| crystal | system | method | remark | result |
|---|---|---|---|---|
| hexagonal-phase La2O3(0001) hydroxylated to 10.0 OH groups/nm² | full inhibitor layer of aniline (bound by aniline + OH* → C6H6N* + H2O), supercell area 1.20 nm², surface density 3.3 molecules per nm² | r2SCAN+rVV10 | sensitive to the site; the full layer is unfavourable at 200 °C and 100 Pa; the slab has a lower form | highest occupied level of the slab (relative to vacuum) -4.66 eV; lowest unoccupied level of the slab (relative to vacuum) -1.90 eV |
| gas-phase ion-pair formation e⁻ + SiF3(NEtMe) → SiF3⁻ + NEtMe⁺ (rearranged) + e⁻ | - | CCSD(T)//ωB97X-D3(BJ) | not checked against measurements | thermochemical threshold energy at 0 K 7.42 eV |